Computed values

rhombohedral Zr4Ir2Co in R-3m, -1% isotropic strain within the (0001) plane; DFT-PBEsol; theoretical band gap 0.0 eV
rhombohedral Fe3N8 in R-3m, UUD spin structure; DFT-PBEsol; theoretical band gap 0.0 eV